Calculated properties

According to vdW-DF-cx, titanium monosilicide(0 1 0) in No. 65 (10.5 Å slab) has a work function Φ of 3.8 eV.
According to rev-vdW-DF2, the (110) surface of MoReS2Te2 in Imm2 (15.3 Å film) has a work function Φ of 4.3 eV.
According to DFT (LDA), a two-dimensional crystal of arsenic in No. 64 (3 ML) has a work function Φ of 4.6 eV. Measurements on As (R-3m) find a work function of 3.7 eV.
At the DFT-PBE level, B20 cobalt monogermanide(0 0 1) in No. 198 (11.6 Å slab) shows a work function Φ of 4.5 eV.
According to DFT-PBEsol, NiPdSi(0 1 0) in No. 38 (16.9 Å slab) has a work function Φ of 5.0 eV.
At the DFT-PBE level, a thin film exposing the (0001) face of antimony (roughly 11 Å in thickness, outermost Sb sites occupied by As) shows a work function Φ of 5.0 eV.
According to PBE+D3(BJ), a two-dimensional crystal of TaHfSe4 in No. 10 (2 ML) has a work function Φ of 4.8 eV.
According to rev-vdW-DF2, rock-salt scandium mononitride(0 0 1) in No. 225 (18.1 Å slab) has a work function Φ of 3.9 eV.
According to DFT-PBE, a thin film exposing the (11-20) face of tantalum mononitride (roughly 10 Å in thickness, outermost Ta sites occupied by Mo) has a work function Φ of 4.4 eV.
According to WC, ordered Ta0.5Nb0.5N(1 0 0) in No. 44 (5.9 Å slab) has a work function Φ of 3.9 eV.
According to DFT-PBEsol, the (110) surface of MnFeNi2 in Pmmm (4.0 Å film) (remark: not the ground state) has a work function Φ of 4.7 eV.
According to DFT (r2SCAN), zirconium mononitride(10-10) in No. 194 (8.2 Å slab) has a work function Φ of 3.6 eV. Measurements on ZrN (Fm-3m) find a work function of 3.9 eV.
According to DFT-PBEsol, RuMoV2(1 1 0) in No. 225 (8.5 Å slab) has a work function Φ of 4.8 eV.
According to DFT (LDA), a sheet of Ga2SbAs in P4mm (2 layers) (remark: doubtful) has a work function Φ of 5.2 eV.
According to DFT-PBE, the (0001) surface of C40 TaSi2 in P6222 (4.4 Å film) has a work function Φ of 4.3 eV. In the lab, TaSi2 (P6222) shows a work function of 4.71 eV (298 K).
At the revTPSS level, indium monotelluride(1 0 1) in No. 140 (10.8 Å slab) shows a work function Φ of 4.1 eV.
At the rev-vdW-DF2 level, a two-dimensional crystal of FeC2N2S2 in No. 12 (1 monolayer) shows a work function Φ of 5.3 eV.
At the PW91 level, the (111) surface of L12 PtNi3 in Pm-3m (6.3 Å film) shows a work function Φ of 4.9 eV.
According to r²SCAN+D4, hexagonal close-packed strontium(10-10) (3.6 Å slab) has a work function Φ of 2.6 eV. In the lab, Sr (Fm-3m) shows a work function of 2.74 eV (approximate, photoelectric threshold).
At the DFT (r2SCAN) level, AlCuNi(11-20) in No. 156 (6.7 Å slab) shows a work function Φ of 4.4 eV.
According to DFT-PBEsol, the (010) surface of NiCu2 in Immm (3.5 Å film) has a work function Φ of 5.0 eV.
At the DFT-PBEsol level, V2N3(10-10) in No. 164 (9.6 Å slab) shows a work function Φ of 3.6 eV.
At the DFT-PBEsol level, a thin film exposing the (110) face of PdFeMnSi (≈8-Å-thick layer) shows a work function Φ of 4.8 eV.
At the DFT-PBEsol level, Ni2KSe2(1 0 0) in No. 139 (5.8 Å slab) shows a work function Φ of 3.8 eV.